## Ni$_{2}$Pd$_{2}$Au in #47, m/n superlattice, m = 1, n = 1
DFT (PBEsol) results
net magnetization: 0.38 μB/atom

## Hf$_{2}$Zr$_{2}$MnFe$_{3}$ in #123, m/n superlattice, m = 4, n = 4
BEEF-vdW results
net magnetization: 0.00 μB/atom

## CoNiPdInSb in #26, m/n superlattice, m = 2, n = 2
DFT (PBEsol) results
remark: doubtful
net magnetization: 0.07 μB/atom

## HfFeZn$_{2}$Ag$_{2}$ in #44, m/n superlattice, m = 1, n = 1
DFT (r2SCAN) results
net magnetization: 0.32 μB/atom

## Rb$_{2}$MnBr$_{4}$ in #139
MGGAC results
remark: not the ground state
net magnetization: 0.71 μB/atom

## manganese disulfide in #164
DFT (r2SCAN) results
net magnetization: 1.00 μB/atom

## PtNi4 in I4/m
DFT (PBEsol) results
net magnetization: 0.57 μB/atom

## Mn$_{2}$SSe$_{2}$, sheet, double layer, interlayer rotation 180°, Se at the S top site
SOGGA results
net magnetization: 1.56 μB/atom

## Cs$_{2}$NiRhS$_{4}$ in #13, m/n superlattice, m = 2, n = 2
hybrid DFT (HSE06) results
net magnetization: 0.12 μB/atom

## CoNi in P4/nmm
DFT (LDA) results
net magnetization: 1.10 μB/atom
experimental value: CoNi (Fm-3m): saturation moment per atom = 1.2 μB (extrapolated to 0 K and infinite field, magnetic induction)

## CaMnO$_{2}$ in #59, m/n superlattice, m = 4, n = 4
hybrid DFT (HSE06) results
remark: not the ground state
net magnetization: 1.25 μB/atom

## MnVRh$_{2}$ in #123, m/n superlattice, m = 3, n = 3
DFT (PBEsol) results
remark: not the ground state; doubtful
net magnetization: 0.77 μB/atom

## FeCo$_{2}$Pt$_{2}$Pd$_{3}$ in #107, m/n superlattice, m = 1, n = 1
PBEsol+SOC results
net magnetization: 1.00 μB/atom

## D022 VPd$_{3}$ in #139
DFT (PBEsol) results
net magnetization: 0.09 μB/atom

## ordered Cr$_{2}$As$_{0.5}$P$_{0.5}$ in #129, m/n superlattice, m = 2, n = 2
DFT (LDA) results
remark: not the ground state
net magnetization: 1.05 μB/atom

## gadolinium indate in #156, m/n superlattice, m = 1, n = 1
DFT (PBEsol) results
net magnetization: 1.40 μB/atom

## MnVFeSi in #216, m/n superlattice, m = 1, n = 1
DFT (PBEsol) results
remark: not the ground state
net magnetization: 0.80 μB/atom

## ordered IrCoSi$_{0.5}$Ge$_{0.5}$ in #99, m/n superlattice, m = 1, n = 1
DFT (LDA) results
net magnetization: 0.16 μB/atom

## MoIrCo$_{2}$ in #40
DFT (LDA) results
net magnetization: 0.12 μB/atom

## CoRuNiAl in P4/nmm, 1 + 1 superlattice
r²SCAN+SOC results
net magnetization: 0.57 μB/atom

## MnCoFe2 in P4/mmm, 2 + 2 superlattice
DFT (PBEsol) results
net magnetization: 1.88 μB/atom

## HfVNi$_{2}$Ge$_{2}$ in #25, m/n superlattice, m = 1, n = 1
DFT (LDA) results
net magnetization: 0.00 μB/atom

## MnCoSi in #62
DFT (PBEsol) results
net magnetization: 1.07 μB/atom

## Fe2CoNi4W in P4/mmm, 1 + 1 superlattice
DFT (LDA) results
net magnetization: 0.75 μB/atom